{"formula": "decomposition of the HI adsorbate to H and I adatoms on mixed Si/Ti-terminated Ti5Si3(0001)", "xc": "rev-vdW-DF2", "remark": "the program warned about an electronic state; the saddle is mainly another motion than the bond's breaking", "length of the breaking I-H bond in the transition state [Å]": 1.74, "magnitude of the TS imaginary frequency with the slab atoms held fixed [cm^-1]": 114, "net Bader charge on the adsorbate in the activated complex [e]": -0.24, "ZPE difference between transition state and initial state [eV]": -0.01}
{"formula": "HI* to H* + I* step over Si-terminated tetragonal MoSi2(112) pre-covered by I at 6.5 per nm²", "case": "A = 1.24 nm²", "xc": "rev-vdW-DF2", "remark": "the layer has a lower arrangement that the search missed; the surface itself rearranges", "length of the breaking I-H bond in the transition state [Å]": 1.91, "magnitude of the TS imaginary frequency with the slab atoms held fixed [cm^-1]": 540, "net Bader charge on the adsorbate in the activated complex [e]": -0.28, "ZPE difference between transition state and initial state [eV]": -0.08}